{"formula": "Zr8Au", "sg": "I4/mmm", "case": "(100) surface, 14.3 Å film", "xc": "r2SCAN meta-GGA", "vacuum work function [eV]": 3.41}
{"formula": "Mg3Sc4Ru(110) surface", "sg": "No. 123", "case": "6.8-Å-thick slab", "xc": "BEEF-vdW", "vacuum work function [eV]": 3.64}
{"formula": "TaNb2VC2", "sg": "P3m1", "case": "(11-20) surface, 7.7 Å film", "xc": "DFT (PBEsol)", "vacuum work function [eV]": 3.55}
{"formula": "CaLa2P", "case": "thin film exposing the (11-20) face, about 8 Å thick, orientation given in the ordered crystal's axes, with strontium in place of the outermost calcium", "xc": "HSE12s+SOC", "vacuum work function [eV]": 2.69}
{"formula": "Pt3Sn4(110) surface", "sg": "No. 12", "case": "8.0-Å-thick slab", "xc": "optB88-vdW", "vacuum work function [eV]": 4.63}
{"formula": "Ta5Mo4Ni(101) surface", "sg": "No. 123", "case": "9.4-Å-thick slab", "xc": "DFT (PBEsol)", "vacuum work function [eV]": 3.71}
{"formula": "Sr3Au2Sn(101) surface", "sg": "No. 123", "case": "10.8-Å-thick slab", "xc": "SOGGA", "vacuum work function [eV]": 3.09}
{"formula": "Zr6In2N(111) surface", "sg": "No. 225", "case": "20.6-Å-thick slab", "xc": "HSE06 hybrid DFT", "vacuum work function [eV]": 4.16}
{"formula": "SrPd4Si2", "sg": "P42/mnm", "case": "(001) surface, 9.4 Å film", "xc": "DFT-LDA", "vacuum work function [eV]": 4.00}
{"formula": "Sc2InS", "case": "(11-20) film, about 9 Å thick (on the ordered crystal's own axes)", "xc": "r2SCAN meta-GGA", "vacuum work function [eV]": 2.84}
{"formula": "InSe2", "case": "neutral missing Se atom (next to 3 In) in a sheet, 24-atom host supercell", "xc": "r2SCAN+D3(BJ)-ATM", "remark": "doubtful", "vacuum work function [eV]": 6.19}
{"formula": "ZrTi3Se8", "sg": "No. 166", "case": "two-dimensional structure, 2 ML", "xc": "r2SCAN+D3(BJ)", "vacuum work function [eV]": 5.49}
{"formula": "Ni2CuAl5(11-20) surface", "sg": "No. 160", "case": "6.9-Å-thick slab", "xc": "HSE06 hybrid DFT", "vacuum work function [eV]": 4.28}
{"formula": "Sc3NiC4(100) surface", "sg": "No. 71", "case": "6.8-Å-thick slab", "xc": "r2SCAN+rVV10", "vacuum work function [eV]": 3.87}
{"formula": "TaNb5Mo6", "sg": "Immm", "case": "(001) surface, 6.8 Å film", "xc": "HSE06 hybrid DFT", "vacuum work function [eV]": 4.70}
{"formula": "V2CoNiSi2(11-20) surface", "sg": "No. 166", "case": "7.6-Å-thick slab", "xc": "r2SCAN meta-GGA", "vacuum work function [eV]": 4.56}
{"formula": "Ba2Mg6In(100) surface", "sg": "No. 12", "case": "5.3-Å-thick slab", "xc": "HSE06 hybrid DFT", "vacuum work function [eV]": 2.69}
{"formula": "In2Sb4Se4Te5", "case": "Ge substituting for Sb (site 3 of 4) in a sheet, 12.5% Ge", "xc": "DFT (PBEsol)", "remark": "doubtful", "vacuum work function [eV]": 5.19}
{"formula": "FePd3Au(001) surface", "sg": "No. 15", "case": "6.7-Å-thick slab", "xc": "HSE06 hybrid DFT", "vacuum work function [eV]": 4.94}
{"formula": "Cu4ZnAl(010) surface", "sg": "No. 12", "case": "3.5-Å-thick slab", "xc": "EV93", "vacuum work function [eV]": 3.89}
{"formula": "TiCuSn4(101) surface", "sg": "No. 124", "case": "6.3-Å-thick slab", "xc": "HSE06 hybrid DFT", "vacuum work function [eV]": 4.01}
{"formula": "HfAg", "case": "thin film exposing the (001) face, ≈13 Å thick, Hf → Ta substitution at the outermost Hf sites", "xc": "HSE06 hybrid DFT", "vacuum work function [eV]": 4.78}
{"formula": "Mg8Pt2Ni(110) surface", "sg": "No. 12", "case": "8.5-Å-thick slab", "xc": "r2SCAN meta-GGA", "vacuum work function [eV]": 3.54}
{"formula": "MgInBi(110) surface", "sg": "No. 216", "case": "12.4-Å-thick slab", "xc": "SG4", "remark": "doubtful", "vacuum work function [eV]": 3.77}
{"formula": "RuCuO4", "case": "thin film exposing the (010) face, thickness ≈ 9 Å, indexed as {100} in the underlying tetragonal cell, S substituted for the outermost O", "xc": "HSE06 hybrid DFT", "vacuum work function [eV]": 6.32}
{"formula": "La2CuSi2(010) surface", "sg": "No. 12", "case": "8.4-Å-thick slab", "xc": "DFT (PBEsol)", "vacuum work function [eV]": 3.21}
{"formula": "Mg3TiRh4(10-10) surface", "sg": "No. 166", "case": "5.0-Å-thick slab", "xc": "DFT-LDA", "vacuum work function [eV]": 3.80}
{"formula": "CrRh2", "case": "thin film exposing the (010) face, t_film ≈ 14 Å, surface ∥ parent {10-10}_hex, Ir replacing the outermost Rh", "xc": "r2SCAN meta-GGA", "vacuum work function [eV]": 5.52}
{"formula": "TiAg2(10-11) surface", "sg": "No. 191", "case": "11.1-Å-thick slab", "xc": "HSE06 hybrid DFT", "vacuum work function [eV]": 4.19}
{"formula": "NbWS4", "sg": "No. 8", "case": "two-dimensional structure, thickness 1 layer", "xc": "r2SCAN+D3(BJ)", "vacuum work function [eV]": 6.05}
{"formula": "SrPdP(11-20) surface", "sg": "No. 194", "case": "6.1-Å-thick slab", "xc": "DFT (PBEsol)", "vacuum work function [eV]": 3.36}
{"formula": "BaCuGa3", "sg": "I4mm", "case": "(100) surface, 4.4 Å film", "xc": "r2SCAN+D3(BJ)-ATM", "vacuum work function [eV]": 3.31}